DFT results

Formula  Case  Method  Remark  Cl 2p3/2 CLS (ref. Cl bonded to Ta in TaCl5 gas, heavy-neighbour distance 2.27 Å) [eV]  Initial-state part of the Cl 2p3/2 shift (relative to Cl bonded to Ta in gaseous TaCl5, 2.27 Å from its heavy neighbour) [eV]  Final-state (screening) part of the Cl 2p3/2 shift (relative to Cl bonded to Ta in gaseous TaCl5, 2.27 Å from its heavy neighbour) [eV]
dried amorphous SiO2, with strained, exposed Si and 1.4 free OH per nm²  Cl atom (bonded to Ta; one of 5 alike) of intact adsorbed TaCl5, coverage 0.69 per nm²  r2SCAN ΔSCF on r2SCAN+rVV10 geometries  not checked against measurements; one small patch, and a learned potential made the glass; the surface is metastable, as it has a lower form; at best metastable, as a reacted form is lower; a bond of the surface opens  -3.10  -2.35  -0.75